When a surface Hf atom (bonded to 6 O, and to I of the adsorbate; 1.5 Å below the adsorbate-free surface's top heavy atom) beside reacted HI (split into I (on Hf) and H (on O)) on hydroxylated monoclinic HfO2(-111) surface (2.3 terminal OH/nm², 2.3 bridging OH/nm²) (surface coverage 0.76 nm⁻²) is calculated with r²SCAN on r²SCAN+rVV10 geometries (remark: other products may be lower), the Bader charge of Hf (ground state) is 2.60 e and the Bader charge of Hf (with the core hole, counting its charge) is 2.65 e.